Simulation summary

Crystal & Space group & System & Functional & Result \\
\hline
ordered Mg$_{0.75}$Hg$_{0.25}$S & P-43m & (110) in-plane biaxial strain of +2% & PBEsol+D4 & V/N 23.3 Å^3/atom \\
PtSb$_2$ & Fm-3m & - & DFT-HSE06 & density of states within about 0.2 eV of the Fermi energy 0.260 states/eV per atom \\
Pd$_2$P$_4$S$_{11}$O & P2 & - & DFT-PBEsol & V/N 20.8 Å^3/atom \\
ordered HfS$_{1.5}$Se$_{0.5}$ & C2/m & - & HSE06+D3(BJ) & calculated E$_g$^dir 1.435 eV; hole effective mass (harmonic mean over directions) 0.328 m_e \\